According to DFT (PBEsol), kononovite (NaMgSO$_{4}$F) has a median energy of optical transitions of 12.62 eV. At the SevenNet-0 (machine-learned potential) level, hexagonal La$_{3}$RhNi$_{2}$Sn$_{3}$ (P$\bar{6}$2m, #189) shows a Hill shear modulus of 24.13 GPa, a Young's modulus (Voigt–Reuss–Hill average) of 66.05 GPa, a single-crystal elastic constant C11 of 100.3 GPa, a single-crystal elastic constant C12 of 60.20 GPa, a single-crystal elastic constant C13 of 82.05 GPa and a single-crystal elastic constant C33 of 135.8 GPa. At the BEEF-vdW level, monoclinic Hf$_{3}$BSe$_{3}$ (P2$_{1}$/m, #11) shows a DOS near E$_{F}$ (about ±0.4 eV) of 0.248 states/eV per atom. At the DFT (PBEsol) level, the (110) surface of TaNbVW (F-43m) (11.2 Å film) shows a DOS near E$_{F}$ (about ±0.2 eV) of 1.192 states/eV per atom. According to r2SCAN+D3(BJ), a sheet of WSeTe (C2/m) (2 layers) has a mean distance to the closest neighbouring atom of 2.614 Å, a thickness excluding van der Waals radii of 10.56 Å and an average interlayer distance d of 6.832 Å. At the DFT (r2SCAN) level, monoclinic Y$_{4}$PdNi(001) surface (C2/c, #15) (5.1 Å film) shows a DOS near E$_{F}$ (about ±0.2 eV) of 0.992 states/eV per atom. According to TASK, monoclinic Ca$_{2}$AgPdZn (C2/c, #15) has a DOS near E$_{F}$ (about ±0.4 eV) of 0.446 states/eV per atom. At the vdW-DF-C09 level, the neutral Sr self-interstitial (Sr$_\text{i}$) in tetragonal SrAu$_{2}$ZnGa (I$\bar{4}$m2, #119) (25-atom cell, from the pure elements) (remark: doubtful: it includes the strain energy of another functional's geometry) shows an energy of formation of 1.33 eV. At the TASK level, hexagonal Hf$_{6}$PdGa$_{2}$ (P$\bar{6}$2m, #189) shows a DOS near E$_{F}$ (about ±0.4 eV) of 0.686 states/eV per atom. According to PET-OMat-S (machine-learned potential), a neutral H interstitial defect (H$_\text{i}$) in cubic HfFeCo$_{4}$ (F$\bar{4}$3m, #216) (24-atom cell, from the pure elements) has an energy of formation of 0.12 eV. At the DFT (r2SCAN) level, a Ca dopant on an In site (CaIn) in wolframite indium orthotantalate (1 in 4) shows a lattice parameter a of 4.909 Å, a b-axis length of 5.819 Å, a unit cell dimension c of 5.209 Å, an average nearest-neighbor distance at the 6-coordinate dopant site of 2.302 Å and a volume change per atom of 2.495 %. According to PBEsol+DMFT, a (100) film of cobalt diselenide (CoSe$_{2}$) (about 9 Å thick) has a maximum long-time d-shell magnetic moment in the paramagnetic phase of 0.388 μB, a largest instantaneous d-electron local moment of 1.419 μB and a quasiparticle mass enhancement 1/Z of 1.661. According to DFT (r2SCAN), a sheet of Ga2S3 has a lattice parameter a of 3.635 Å, a b-axis length of 5.955 Å and a thickness excluding van der Waals radii of 6.806 Å. According to DFT (r2SCAN), a Ca dopant on a La site (CaLa) in double perovskite NaLaFeWO$_{6}$ (1 in 4) has a DOS near E$_{F}$ (about ±0.4 eV) of 0.153 states/eV per atom, a spin polarisation near the Fermi level of -100 %, a net spin magnetic moment per cell of 17 μB and a largest local magnetic moment (spin contribution) of 3.744 μB. At the PBEsol0 level, a neutral H interstitial defect (H$_\text{i}$) in monoclinic Cs$_{2}$PaF$_{7}$ (C2/c, #15) (40-atom cell) (remark: doubtful: differences from other cells or methods may come from unequal k-meshes, smearings or other settings) shows a largest local magnetic moment (spin contribution) of 0.672 μB. At the DFT (LDA) level, LiIn2BiSeS (Imm2) shows a calculated band gap of 0.00 eV. According to DFT (LDA), trigonal discandium carbide (Sc$_{2}$C) (P$\bar{3}$m1, #164) has a DOS near E$_{F}$ (about ±0.2 eV) of 0.958 states/eV per atom and an average Fermi velocity of 2.047 10⁵ m/s. At the WC level, the (100) surface of SrTe2 (I4/mcm) (10.4 Å film) shows a VBM depth below vacuum of 4.79 eV. At the vdW-DF2 level, the (010) surface of TaNbCo2 (P21/m) (3.9 Å film) (remark: doubtful: it includes the strain energy of another functional's geometry) shows a surface energy σ of 2.18 J/m2. According to PBEsol+DMFT, cubic Co$_{3}$Ni(111) surface (Pm$\bar{3}$m, #221) (6.0 Å film) has a maximum long-time d-shell magnetic moment in the paramagnetic phase of 1.143 μB, a largest instantaneous d-electron local moment of 1.726 μB and a quasiparticle mass enhancement 1/Z of 2.889. According to PET-OMat-S (machine-learned potential), a neutral Ga monovacancy (VGa) (next to 2 As and 2 Sb) in monoclinic Ga$_{2}$Al$_{6}$As$_{5}$Sb$_{3}$ (Cm, #8) (32-atom cell, from the pure elements) has an energy of formation of 2.57 eV. According to DFT (r2SCAN), a Pb dopant on an Ag site (PbAg) in rhombohedral Ag$_{2}$GaAl$_{4}$ (R$\bar{3}$m, #166) (1 in 8) has a lattice parameter a of 2.955 Å, a unit cell dimension c of 47.12 Å, an average nearest-neighbor distance at the 12-coordinate dopant site of 2.969 Å and a volume change per atom of 3.260 %. At the DFT (PBEsol) level, a S dopant on a Te site (STe) in kesterite-type Cu$_{2}$ZnGeTe$_{4}$ (1 in 16) shows a substitution energy E$_{sub}$ of -0.42 eV. According to hybrid DFT (HSE06), a (10-10) film of Sc3NiAl3Si2 (about 11 Å thick (on the ordered crystal's own axes)) has a work function of 3.42 eV.